Q: What does r2SCAN+rVV10 with HSE06 band edges give for P4/nmm BiOF(001) covered by P-3m1 AgScSe2(10-14)?
A: The valence offset (film less substrate) is 3.23 eV.